DFT-PBEsol predicts that chalcopyrite CdSiAs2 has a binding energy of a hydrogen-like donor of 2.8 meV, an orbital radius of a hydrogen-like donor of 160.4 Å and a static permittivity that screens a point charge of 16.1.
DFT-r2SCAN gives Na2ZnSe2 [Ibam, No. 72] a binding energy of a hydrogen-like donor of 32.8 meV, an orbital radius of a hydrogen-like donor of 21.0 Å and a static permittivity that screens a point charge of 10.6.